Crystal & Space group & System & Method & EA [eV] \\
\hline
In2AlPSb2 & I-4m2 & (100) surface, 4.4 Å film & DFT-LDA & 4.20 \\
Pt2 Se10 Sn2 Ti1 & - & sheet & HSE12 & 5.19 \\
Lu1 O4 Y1 & - & (010) film, about 7 Å thick (on the ordered crystal's own axes), with La for the outermost Lu & GGA-PBEsol & 1.15 \\
Cd1 Pb1 Sn1 Te3 (100) surface & #44 & 8.8 Å film & HSE & 4.17 \\
F8 Zn2 Zr1 (110) surface & #12 & 11.2 Å film & r²SCAN & 3.79 \\
Sr2Zn3O5 & Immm & (010) surface, 8.4 Å film & vdW-DF3-opt1 & 3.23 \\
Cd5 Hg1 Te6 (100) surface & #5 & 6.9 Å film & GGA-PBEsol & 3.77 \\
ordered Ga$_{0.2}$Al$_{0.8}$P$_{0.2}$As$_{0.8}$ (100) surface & #44 & 8.0 Å film & DFT-LDA & 4.22 \\
Sc5SbSe5 & - & (100) film, about 12 Å thick (on the ordered crystal's own axes), with Bi for the outermost Sc & GGA-PBEsol & 3.92 \\
cobaltic chloride & #162 & sheet, 4 layers & HISS & 4.86 \\
Ca1 Rb1 Sb1 (100) surface & #129 & 8.0 Å film & GGA-PBEsol & 2.72 \\
Ag1 Al1 Cd2 Se4 (100) surface & #121 & 9.0 Å film & DFT-LDA & 4.97 \\